DFT results

Hf1 Mn1 Ti2 (010) surface (Immm), terminated by Hf1 Mn1 Ti2 over Hf1 Mn1 Ti2 / r2SCAN / surface energy 2.4 J/m2
Co2 Ge4 In1 Y4 (100) surface (C2/m), terminated by a half-occupied layer of In over Ge / r2SCAN / surface energy 1.2 J/m2
marcasite-type CoSb2 (101) surface, terminated by Sb over Co / r2SCAN / surface energy 0.9 J/m2
Cd4BeTe5 (I-4), (110) surface, ending in half a plane of Te over Cd / r2SCAN+rVV10 / surface energy 0.6 J/m2